DFT results

| Formula | Symmetry | lab value | Theory | Remark | Formation enthalpy [eV/atom] |
|---|---|---|---|---|---|
| TaTiC$_2$ | P4/mmm | - | PBEsol | - | -0.85 |
| cubic zirconium mononitride | - | formation enthalpy -368.4 kJ/mol, or -1.909 eV/atom (B1) | PBEsol | doubtful: it includes the strain energy of another functional's geometry | -1.96 |
| Al$_2$ScYN$_4$ | Cmmm | - | TPSS | doubtful: it includes the strain energy of another functional's geometry | -1.29 |
| Al$_2$InScZn$_2$O$_8$ | C2/m | - | r²SCAN | - | -2.62 |
| Pd$_2$TeSe$_3$ | P2$_1$ | - | PET-OMat-S (machine-learned potential) | - | -0.27 |
| AlZr$_3$HfScN$_2$ | P3m1 | - | PBEsol | - | -1.09 |
| Ti2GeO6 | C222 | - | PBEsol | - | -2.59 |
| ZrRbCsF$_6$ | P3m1 | - | PBE | - | -3.42 |